Simulation summary

V₄O₉Br in P1 (far pair) was studied in r2SCAN meta-GGA (remark: doubtful: it includes the strain energy of another functional's geometry), where its pair binding energy (negative = bound) equals 0.272 eV.